Computed values

GGA-PBEsol predicts that CsSiS3 (space group P-1, No. 2) (-0.75% uniaxial strain along [100]) (remark: without LO-TO splitting) has a highest-frequency Γ mode without LO–TO splitting of 550 cm-1.
GGA-PBEsol predicts that PtAu3 (space group P4/mmm, No. 123) (on the lattice of NiAu3) (remark: without LO-TO splitting) has a highest-frequency Γ mode without LO–TO splitting of 203 cm-1.
r²SCAN gives Cs3NaMoWO8 (space group P3m1) (+1% biaxial strain in the (0001) plane) (remark: without LO-TO splitting) a highest-frequency Γ mode without LO–TO splitting of 938 cm-1.
r²SCAN gives Al3AsSb2 (space group P3m1, No. 156) (remark: without LO-TO splitting) a highest-frequency Γ mode without LO–TO splitting of 361 cm-1.
PET-MAD-S 1.6 (machine-learned potential) gives Au2GeSSe2 (space group Imm2, No. 44) (remark: without LO-TO splitting) a highest-frequency Γ mode without LO–TO splitting of 292 cm-1.
rev-vdW-DF2+U gives Mg2Y (space group Fd-3m, No. 227) (remark: without LO-TO splitting) a highest-frequency Γ mode without LO–TO splitting of 340 cm-1.
N12 predicts that Cs2LiYI6 (space group Fm-3m, No. 225) (remark: without LO-TO splitting) has a highest-frequency Γ mode without LO–TO splitting of 173 cm-1.
PET-OMAD-S (machine-learned potential) gives CuAgZnGeS4 (space group I-4) (+2.25% shear strain between [110] and [001]) (remark: without LO-TO splitting) a highest-frequency Γ mode without LO–TO splitting of 358 cm-1.
r²SCAN predicts that MgZn4SSe4 (space group R3m, No. 160) (at 1.5 GPa) (remark: without LO-TO splitting) has a highest-frequency Γ mode without LO–TO splitting of 350 cm-1.
PET-OMat-S (machine-learned potential) predicts that Hg3Se2Te (space group Pmm2, No. 25) (remark: without LO-TO splitting) has a highest-frequency Γ mode without LO–TO splitting of 155 cm-1.
EAM (force field) gives W5Ti3 (space group Pm, No. 6) (remark: without LO-TO splitting) a highest-frequency Γ mode without LO–TO splitting of 387 cm-1.
GGA-PBEsol predicts that SrCo2Pb2 (space group I4/mmm, No. 139) (on the lattice of SrCo2Sn2) (remark: without LO-TO splitting) has a highest-frequency Γ mode without LO–TO splitting of 238 cm-1.
GGA-PBEsol predicts that NaCaCdSb (space group F-43m, No. 216) (remark: without LO-TO splitting) has a highest-frequency Γ mode without LO–TO splitting of 166 cm-1.
HSE gives Cu2Ga3 (space group P-3m1, No. 164) (remark: without LO-TO splitting) a highest-frequency Γ mode without LO–TO splitting of 223 cm-1.
MEAM (force field) predicts that B2 CoAl (space group Pm-3m, No. 221) (+2.4% shear strain between [110] and [001]) (remark: without LO-TO splitting) has a highest-frequency Γ mode without LO–TO splitting of 324 cm-1.
rVV10 predicts that In2Al2SeTe3 (space group P3m1, No. 156) (remark: without LO-TO splitting) has a highest-frequency Γ mode without LO–TO splitting of 344 cm-1.